Computed values

r²SCAN gives AlB2-type TaB2 in #191 (remark: not checked against measurements) a product ρλ of resistivity and mean free path (constant mean free path, along a) of 5.85 ×10⁻¹⁶ Ω m², a product ρλ of resistivity and mean free path (constant mean free path, along c) of 5.57 ×10⁻¹⁶ Ω m² and a product ρλ of resistivity and mean free path (constant mean free path, averaged over directions) of 5.75 ×10⁻¹⁶ Ω m².
HSE06 predicts that Ni2TiIn in #225 (r2SCAN structure) (remark: the lattice has imaginary phonons at 295 K in one or more functionals) has a product ρλ of resistivity and mean free path (constant mean free path) of 11.1 ×10⁻¹⁶ Ω m².